When the reaction Si-O + H2O → Si-OH + H-O of one molecule with one Si-O bond in porous organosilicate glass (SiCOH) with two methyl groups to three Si (modelled as Si27C18O45H54) (at the bond with the lowest transition state found) is calculated with PBE0-D3(BJ) on r2SCAN+rVV10 geometries (remark: barely checked against measurements; the glass is a bond-switching model; probably about 0.2 eV too low, to judge by coupled cluster on molecules), the activation barrier (from the molecule's lowest state beside the bond) is 1.43 eV.

When the gas-phase reaction GaF3(PH3) → GaF3 + PH3 is calculated with PBE0-D3(BJ), the Ga-P distance to the leaving ligand in the reactant is 2.476 Å, the total Wiberg-Mayer bond order to the leaving ligand is 0.55, the relaxed force constant of the bond that breaks is 75 N/m, the Bader charge on the leaving ligand in the reactant is 0.23 e and the electronic dissociation energy to unrelaxed fragments is 130 kJ/mol.

When interstitial C near the interface of SiO2 with the ±c faces of 4H-SiC (6.8 Å into the 4H-SiC from interface 1, the Si face, (0001), of 4H-SiC against SiO2, bonded to 1 C + 2 Si at charge +2, bonded to 1 C + 3 Si at charge -2) is calculated with TASK (remark: one site in one model; a lower state of another sort isn't counted; the same calculation in HSE06 missed its lab check), the effective correlation energy U (charge +1) is 0.58 eV.

We ran r2SCAN on an O atom (bonded to 3 In and 1 Ga; 3.10 Å from the defect) at an O vacancy (charge +2; the missing O was bonded to 2 Ga and 1 Zn; nearest metals Zn at 2.3 Å, Ga at 2.5 Å, Ga at 2.7 Å, In at 3.3 Å and Ga at 3.8 Å) in amorphous InGaZnO4 of low density (5.24 g/cm³) (remark: not checked against measurements; a learned potential made the glass; includes a lasting rearrangement of the glass; without the cell's charged background, about 0.2 eV higher per unit of positive charge; with the core hole its sign may differ) and found that its initial-state O 1s binding-energy shift (relative to its element's mean in the defect-free film) is 0.08 eV and its initial-state O 1s binding-energy shift (relative to the same atom without the defect) is 0.11 eV.

When the reaction N-H* + HfCl4 → N-HfCl3* + HCl at a full inhibitor layer of benzotriazole (bound by benzotriazole + NH2* → C6H4N3* + NH3; 3.4 per nm²), less one molecule per cell, on amorphous Si3N4 with surface densities of 4.3 NH2 and 4.3 NH per nm² (1.16 nm² slab cell, gas phase at 10 Pa) is calculated with transition-state theory on ωB97M-V//r2SCAN+rVV10 (remark: not checked against measurements; from a constrained structure, not a true saddle; its edge-sharing tetrahedra may be unusually reactive; one patch of a glass that a learned potential made; the slab has a lower form; with estimated vibrations), the log10 of the net rate per site in s⁻¹, ignoring competing reactions (150 °C) is -2.8, the log10 of the net rate per site in s⁻¹, ignoring competing reactions (250 °C) is 0.3 and the log10 of the net rate per site in s⁻¹, ignoring competing reactions (350 °C) is 0.6.

When the reaction SiCl3CH3(g) → SiCl2CH3* + Cl* (dissociative adsorption) at two neighbouring atoms of a step's edge (bare Si and bare Si) on otherwise H-covered 4H-SiC(000-1) with bilayer steps (2.62 nm² cell) is calculated with r2SCAN+rVV10, the length of the new Si-Si bond in the product is 2.47 Å and the length of the new Cl-Si bond in the product is 2.11 Å.

When P incorporated on the N sublattice (P_N) in ordered Ga0.125Al0.875N [Cm] (ordered alloy, Wyckoff position 2a, neighbors: 3 Al + 1 Ga, mean distance 1.91 Å) is calculated with DD-RSH-CAM, the emission width at 300 K (electron capture at charge +1) is 0.55 eV.

When a full inhibitor layer of HCOOH (bound by HCOOH + OH* → CHO2* + H2O) on amorphous Al2O3 surface bearing 7.2 OH groups per nm² (1.11 nm² supercell, coverage of 4.5 molecules/nm²) is calculated with HSE06-D3(BJ)//r2SCAN+rVV10 (remark: r2SCAN+rVV10 missed its lab check on layers' densities and losses; one patch of a glass that a learned potential made; sensitive to the site; the slab has a lower form), the mean reaction energy per molecule is -0.38 eV and the reaction energy of putting back the most weakly held molecule is -0.02 eV.

We ran r2SCAN-D4//ωB97X-D3(BJ) on the polar dissociation of gaseous SiH2(OSiH3) under electron impact (negative ion: SiH2⁻, positive ion: rearranged SiH3O⁺) (remark: not checked against measurements) and found that its thermochemical threshold energy at 0 K is 9.63 eV.

We ran rev-vdW-DF2 on Ru(EtCp)(dmpd) adsorbed on Ru(10-11) (dmpd: 2,4-dimethylpentadienyl) and found that its shortest bond from adsorbate C to surface Ru is 2.17 Å, its longest Ru-C bond length within the adsorbate is 2.43 Å, its longest C-C bond length within the adsorbate is 1.53 Å and its Ru-H bond length within the adsorbate is 1.98 Å.

We ran rev-vdW-DF2//r2SCAN+rVV10 on the etch step *HfBr + HBr(g) → *HfBr-Br + H (on 1 O) (HBr splitting its H-Br bond; once the site has reacted with 1 HBr) on bare amorphous HfO2 (1.19 nm² cell) (remark: not checked against measurements; a barrierless path may exist; a lower path may exist; one patch of a glass that a learned potential made) and found that its activation barrier (from the adsorbed state) is 0.77 eV and its transition-state energy (relative to the separated reactants) is 0.16 eV.

We ran CCSD(T)//PBE0-D3(BJ) on the gas-phase reaction RhHI2 → RhI + HI (remark: not checked against measurements; the saddle lies below the separated products; a ground state's spin is unsure; the products need a change of spin) and found that its activation enthalpy at 298 K (one step) is 150.6 kJ/mol.

We ran r2SCAN+SOC on V3GeC [Cmcm] (r2SCAN structure, axes a < c < b) and found that its mean Fermi velocity is 2.93 ×10⁵ m/s.

We ran r2SCAN with HSE06 band edges on a Cu interstitial (Cu_i) in diamond (carbon) (remark: a lower state may be missing; such peaks were too low in GaN) and found that its emission peak if radiative (hole capture at charge 0) is 2.78 eV.

When AlN (wurtzite), Sc content 27.1% of cation sites (film orientation (0001), 0% biaxial strain, single quasi-random Al35Sc13N48 supercell, mono-domain) is calculated with r2SCAN+rVV10 (remark: not checked against measurements), the piezoelectric constant d33,f of a clamped film (along its normal) is 9.29 pm/V.

When polar o-HfO2 with 6.25% of the cations replaced by C (zero stress, one Hf30C2O64 SQS supercell, coherent switching, oxygen moving across the cation planes, Pbcm pathway) is calculated with PBEsol (remark: not checked against measurements), the energy of the reversed state relative to the start, with the dopants left in place is 0.0 meV per formula unit and the spontaneous polarization (half the charge switched along c) is 71.9 μC/cm².

We ran transition-state theory on HSE06-D3(BJ)//r2SCAN+rVV10 on the reaction Cl* + SiHCl3 → H* + SiCl4 on Si(100)-(2×1) with two Cl per dimer, one on each dimer atom (1.18 nm² slab cell, gas phase at 10 Pa) (remark: r2SCAN+rVV10 missed its lab check on sticking probabilities) and found that its Arrhenius activation energy of the reaction from the adsorbed state (250 °C) is 1.86 eV, its log10 of the rate constant of the reaction from the adsorbed state in s⁻¹ (250 °C) is -6.5, its log10 of the reverse rate constant in s⁻¹ (250 °C) is -6.5 and its log10 of the reaction probability per collision (250 °C) is -20.3.

We ran RPBE//r2SCAN+rVV10 on the ligand transfer F* + HCOOH → HCOO* + HF, which hands HCOO to the added Al atom (originally bonded to 5 F) on α-AlF3(01-12) carrying one AlF3 adspecies (1.92 nm² supercell) (remark: not checked against measurements) and found that its adsorption energy before reaction (negative if bound) is -1.15 eV, its reaction energy (from the separated reactants to the adsorbed products, before desorption) is -0.22 eV and its reaction energy (from the separated reactants to the separated products, in the surface's lowest form found) is 0.13 eV.

We ran r2SCAN+rVV10 on tetragonal (P42/nmc) ZrO2 doped with V on 12.5% of the cation sites and charge-compensating vacancies on 3.12% of the cation sites (0 GPa, Zr27V4O64 quasirandom supercell, single configuration) (remark: the tetragonal cell is distorted, and is tetragonal only on average) and found that its volume per cation site is 33.76 Å³.

When an anatase TiO2 supercell of 16 formula units with 1 O replaced by N and 1 H added interstitially (lowest-energy config. found, stress = 0, SG Pm, ideal anatase axes a ≤ b) is calculated with PBEsol (remark: the same calculation in PBEsol on the r2SCAN+rVV10 structure missed its lab check), the optical permittivity along a is 6.89, the optical permittivity along b is 6.98 and the optical permittivity along c is 6.31.

When an O vacancy near the interface of SiO2 on Si0.75Ge0.25(001) at the in-plane lattice constant of Si (a-SiO2 side, 0.7 Å from interface 2, site with 2 Si nearest neighbors) is calculated with HSE06 (remark: one site in one model; one charge is only metastable; this method missed its lab check), the vertical level above valence band of Si0.75Ge0.25 (charge +2 to +1) is 0.17 eV, the relaxation energy after the vertical transition (charge +2 to +1) is 0.41 eV and the mass-weighted displacement ΔQ between the charge states (+2/+1) is 2.9 amu^½ Å.

We ran r2SCAN+rVV10 on rescaled rev-vdW-DF2 geometries on P_Si in Ti5Si3(0001) (Si/Ti-terminated, site depth 2.6 Å) (remark: the same calculation in rev-vdW-DF2 missed its lab check on pure metals; the slab may have a lower magnetic state) and found that its substitution energy (P taken from gaseous PH3 minus 3/2 H2, Si returned to solid Si) is -1.20 eV and its segregation energy (from the like site 5.1 Å deep, negative if this site is favored) is 0.02 eV.

When an O-vacancy defect with both H and F introduced, close to the am-SiO2/am-InGaZnO4 interface in model 2 (depth in a-InGaZnO4 = 1.2 Å, relative to interface 1) is calculated with HSE06 (remark: one site in one model; the defect moves or rebonds away from this site; a nearby site is lower; a lower structure may be missing; not checked against measurements), the passivation reaction energy (negative if exothermic) exchanging atoms with H2 molecules and F2 molecules (Fermi level at mid-gap of amorphous InGaZnO4) is -3.83 eV and the passivation reaction energy (negative if exothermic) from HF (Fermi level at mid-gap of amorphous InGaZnO4) is -0.92 eV.

When the reaction SiBr2Cl* → SiBrCl* + Br* on Si-terminated hexagonal MoSi2(10-11) is calculated with rev-vdW-DF2 (remark: the surface itself rearranges), the Si-Br distance in the transition state (breaking bond) is 2.91 Å, the magnitude of the transition state's imaginary frequency (rigid slab) is 115 cm-1, the net Bader charge on the adsorbate in the transition state is -0.57 e and the zero-point correction to the forward barrier is -0.02 eV.

We ran r2SCAN+rVV10 on the reaction Ru(tmm)(CO)3 → Ru(tmm)(CO)2* + CO (Ru(tmm)(CO)3 = tricarbonyl(trimethylenemethane)ruthenium) on α-cristobalite SiO2(101) with 4.9 Si-H per nm² (1.63 nm² cell) and found that its lower bound on the transition state's imaginary frequency is 61 cm-1 and its zero-point correction to the transition-state energy (relative to the separated reactants) is -0.05 eV.

When the dissociation of adsorbed SiF2 into adsorbed SiF and F on Mo(111) is calculated with RPBE//rev-vdW-DF2 (remark: not checked against measurements), the reaction energy (each species adsorbed separately) is -0.53 eV.

When an O atom (of a hydroxyl; neighbours Zn at 2.10 Å (which has 5 O), In at 2.30 Å (5 O), In at 2.47 Å (6 O), In at 2.58 Å (6 O); H at 0.975 Å; 0.97 Å from the defect) at interstitial H (charge -1; as a hydroxyl; nearest metals Zn at 2.3 Å, Ga at 2.5 Å, In at 2.7 Å, In at 2.7 Å and In at 2.7 Å) in non-crystalline In–Ga–Zn oxide with [In]:[Ga]:[Zn] = 3:2:1 is calculated with r2SCAN ΔSCF (remark: a learned potential made the glass; it may ionize in a larger cell; metals trap two of the electrons, and in HSE06 such forms are almost never as stable as charge +1; includes a lasting rearrangement of the glass; without the cell's charged background, about 0.2 eV higher per unit of positive charge), the core-level O 1s binding-energy shift (relative to its element's mean in the defect-free film) is 0.41 eV.

When the reaction Ir(CH2CHCHCH2)(Cp)* + O* → Ir(CH2CHCCH2)(Cp)* + OH* on Ir(211) is calculated with harmonic transition-state theory on rev-vdW-DF2 (remark: this method missed its lab check on barriers; the barrier may be far too high, as the path may not begin at the reactant's lowest pose), the log10 of the forward rate constant in s⁻¹ (200 °C, per site at unit coverages) is -10.0, the log10 of the forward rate constant in s⁻¹ (300 °C, per site at unit coverages) is -5.9, the log10 of the forward rate constant in s⁻¹ (400 °C, per site at unit coverages) is -2.9 and the log10 of the backward rate constant in s⁻¹ (300 °C, per site at unit coverages) is -14.4.

When an O atom (neighbours Ga at 1.85 Å (which has 4 O), Zn at 1.95 Å (4 O), In at 2.24 Å (6 O), In at 2.30 Å (5 O)) in non-crystalline In–Ga–Zn oxide with [In]:[Ga]:[Zn] = 3:1:1 (defect-free, melt-quenched sample 4, broadened by 1 eV, energy scale aligned to the experimental peak of ZnO) is calculated with LAK with a full core hole on r2SCAN geometries (remark: not checked against measurements; a learned potential made the glass), the peak cross-section of the O K-edge absorption (1st of 4 peaks) is 1.16 Mb, the peak cross-section of the O K-edge absorption (2nd of 4 peaks) is 0.67 Mb, the peak cross-section of the O K-edge absorption (3rd of 4 peaks) is 0.71 Mb and the peak cross-section of the O K-edge absorption (4th of 4 peaks) is 0.39 Mb.

We ran rev-vdW-DF2 on SiF2 adsorbed on the Si-terminated Mo5Si3(110) surface and found that its shortest bond from adsorbate Si to surface Mo is 2.51 Å and its F-Si bond length within the adsorbate is 1.62 Å.

We ran a collision-limit estimate on r2SCAN-D4//PBE0-D3(BJ) on the gas-phase reaction [Rh(CO)4]2 → 2 Rh(CO)4 (remark: not checked against measurements; the dimer is a loose pair) and found that its log10 of an upper bound on the high-pressure rate constant in s⁻¹ (200 °C) is 2.1, its log10 of an upper bound on the high-pressure rate constant in s⁻¹ (300 °C) is 5.3 and its log10 of an upper bound on the high-pressure rate constant in s⁻¹ (400 °C) is 7.5.

When a Ga atom (neighbours O at 1.87, 1.88, 1.91 and 2.08 Å; H at 1.77 Å; nearest metal In at 3.11 Å; 1.77 Å from the defect) at interstitial H (charge -1; as H on metal; nearest metals Ga at 1.8 Å, In at 1.8 Å, Zn at 2.9 Å, In at 3.0 Å and In at 3.3 Å) in non-crystalline In–Ga–Zn oxide with [In]:[Ga]:[Zn] = 3:1:2 is calculated with r2SCAN ΔSCF (remark: not checked against measurements; a learned potential made the glass; usually not the lowest form at this charge; without the cell's charged background, about 0.2 eV higher per unit of positive charge), the core-level Ga 2p binding-energy shift (relative to its element's mean in the defect-free film) is 0.20 eV.